Formula  Space group  Functional  Highest thickness-shear piezoelectric coupling K² [%]  Maximum effective transverse piezoelectric coefficient e_31,f [C/m²]  Largest piezoelectric energy harvesting (PEH) figure of merit [GPa]
alpha-LiAlSiO₄  R3  DFT-r2SCAN  0.2  0.09  0.16
Cu2 S3 Si1  Cmc2₁  DFT-r2SCAN  0.1  0.12  0.2
ordered Mg₀.₅Cd₀.₅SiP₂  I-4  DFT-r2SCAN  0.5  0.16  0.3
Cd2ZnSe3  Imm2  r2SCAN+rVV10 and r2SCAN  1.5  0.21  0.5
Bi3 La1 O12 Ti3  Pc  DFT-r2SCAN  27.0  3.42  17.4
ordered Mg₀.₅Hg₀.₅S  Cm  DFT-r2SCAN  6.5  0.54  2.6
half-Heusler TaFeSb  -  DFT-r2SCAN  8.9  2.03  13.0
La2Ag2O2SeS  P4mm  DFT-r2SCAN  0.5  0.19  0.17